Simulation summary

| formula | space group | case | theory | remark | result |
|---|---|---|---|---|---|
| amorphous HfO₂ with a surface OH density of 6.7 nm⁻² | - | C atom (bonded to 4 C) of intact adsorbed tBuCOOH, adsorbate coverage of 0.84 per nm² | HSE06 ΔSCF on r2SCAN+rVV10 geometries | not checked against measurements; one small patch, and a learned potential made the glass; at best metastable, as a reacted form is lower | core-level C 1s binding-energy shift (relative to C bonded to 4 C in gaseous tBuCOOH) -0.73 eV |
| β-Si3N4 | P63/m | C on N's site next to Si on N's site, charge 0, on the N site with 3 Si at 1.73 Å, atom: C with 4 Si at 1.86 to 1.93 Å, part of the defect | r2SCAN ΔSCF | such values missed their lab check | C 1s BE shift referenced to the carbon-on-silicon defect with charge 0 -6.65 eV; initial-state term of ΔE_B(C 1s) (reference: C on the Si site, defect charge 0) -6.28 eV; final-state contribution to the C 1s core-level shift relative to C on the Si site in charge state 0 -0.37 eV |